First-principles data

Crystal	Symmetry	Case	Method	Remark	Surface energy [J/m2]
rock-salt SnTe	Fm-3m	(001) surface, 12.6 Å film	WC	doubtful: it includes the strain energy of another functional's geometry	0.24
Fe3Al	Fm-3m	(110) surface, 8.1 Å film	WC	doubtful: it includes the strain energy of another functional's geometry	2.45
fluorite-type CoSi2	Fm-3m	(111) surface, 9.3 Å film	vdW-DF	doubtful: it includes the strain energy of another functional's geometry	1.34
RbAgHfTe3	P21/m	(010) surface, 4.2 Å film	PBEsol	-	0.27
Pb<sub>2</sub>SnSe<sub>3</sub>	P-3m1	(11-20) surface plane, 6.4 Å thick film	PBEsol	-	0.56
Pt<sub>3</sub>Au<sub>2</sub>Cu	C2/m	(1 0 0) surface plane, 8.6 Å thick film	EAM (force field)	-	1.88
α-ThSi2-type LaSi<sub>2</sub>	-	(1 0 0) surface plane, 4.3 Å thick film	LDA	doubtful: it includes the strain energy of another functional's geometry	1.22
rhombohedral LaOF	R-3m	(11-20) surface plane, 8.0 Å thick film	PBEsol	-	0.86
CrTaO4	I41md	(110) surface, 9.3 Å film	PBE+U	doubtful: it includes the strain energy of another functional's geometry	1.13
γ-AlH<sub>3</sub>	-	(0 1 0) surface plane, 7.3 Å thick film	PBEsol	doubtful: the cells may differ in a second way, such as a distortion that only some of them made, so their differences needn't come from the stated change	0.27
V2NbTa2C5	Immm	(010) surface, 4.4 Å film	PBE	-	1.52
Sc3CoC4	Immm	(100) surface, 8.4 Å film	PET-OMat-S (machine-learned potential)	-	1.71
InGa4As5	Imm2	(100) surface, 8.3 Å film	WC	doubtful: it includes the strain energy of another functional's geometry	0.65
MgGeN2	P3m1	(11-20) surface, 9.6 Å film	revPBE+D3(BJ)	doubtful: it includes the strain energy of another functional's geometry	1.66
AuCuIn	Cmcm	(0 0 1) surface plane, 9.1 Å thick film	PBE	-	0.76
rock-salt RbF	Fm-3m	(001) surface, 23.0 Å film	LDA (VWN)	doubtful: it includes the strain energy of another functional's geometry	0.25
AuScO<sub>2</sub>	P6<sub>3</sub>/mmc	(10-10) surface plane, 5.6 Å thick film	MACE-MPA-0 (machine-learned potential)	-	0.76
Ge<sub>2</sub>Si<sub>3</sub>C<sub>3</sub>Sn<sub>2</sub>	R3m	(11-20) surface plane, 3.6 Å thick film	PET-OMAD-S (machine-learned potential)	-	0.88
MnCoPdNi	Pmm2	(1 1 0) surface plane, 6.5 Å thick film	PBE	-	1.60
Mg<sub>2</sub>AgSn<sub>2</sub>	I4<sub>1</sub>/amd	(0 0 1) surface plane, 5.2 Å thick film	PBEsol	-	0.71
gamma-LiAlO<sub>2</sub>	-	(0 0 1) surface plane, 6.3 Å thick film	PBE	doubtful: it includes the strain energy of another functional's geometry	1.59
epsilon-Ti2N	P42/mnm	(001) surface, 7.6 Å film	PBEsol	doubtful: it includes the strain energy of another functional's geometry	2.96
ordered Cd<sub>0.5</sub>Zn<sub>0.5</sub>O	Pmc2<sub>1</sub>	(0 1 0) surface plane, 12.0 Å thick film	LDA	doubtful: it includes the strain energy of another functional's geometry	1.11
LuIn3	Pm-3m	(111) surface, 5.2 Å film	PET-MAD-S 1.6 (machine-learned potential)	-	0.84
ordered Zr<sub>0.5</sub>Ti<sub>0.5</sub>Si	Pmn2<sub>1</sub>	(1 0 0) surface plane, 5.6 Å thick film	PET-MAD-S 1.6 (machine-learned potential)	-	1.97
ReFe<sub>3</sub>	P6<sub>3</sub>/mmc	(0001) surface plane, 8.0 Å thick film	SevenNet-l3i5 (machine-learned potential)	-	2.29
AlAs	-	(1 1 0) surface plane, 6.1 Å thick film	PBEsol	doubtful: it includes the strain energy of another functional's geometry	0.87
OsSbSe	P2<sub>1</sub>/c	(0 1 0) surface plane, 6.3 Å thick film	PET-OMat-S (machine-learned potential)	-	0.95
Ta<sub>6</sub>C<sub>2</sub>N	P312	(11-20) surface plane, 8.1 Å thick film	PET-MAD-S 1.6 (machine-learned potential)	-	3.71
anti-CdCl2-type Cs<sub>2</sub>O	R-3m	(11-20) surface plane, 18.6 Å thick film	SevenNet-0+D3(BJ) (machine-learned potential)	-	0.30
ZrSi<sub>2</sub>	Fddd	(0 0 1) surface plane, 4.5 Å thick film	PET-OMAD-S (machine-learned potential)	-	1.66
PbSnSe<sub>2</sub>	R-3m	(11-20) surface plane, 8.7 Å thick film	PBE	-	0.20